Computed values

Crystal & System & Functional & Remark & Mean length of the stretching bonds [Å] \\
\hline
(101) surface of α-cristobalite SiO2 with 4.9 Q³ silanols/nm² & band of the O-H stretch of weakly hydrogen-bonded OH bonded to Hf and Si (one mode per cell) at the reacting site after the step B-O-H* + HfCl4 → B-O-HfCl3* + HCl (earlier: BCl3 binds at O-H and loses Cl as HCl, then H2O replaces the grafted group's Cl with OH, releasing HCl (twice)), slab model with a cell area of 1.6 nm² & PBEsol & the product may have lower forms & 0.990 \\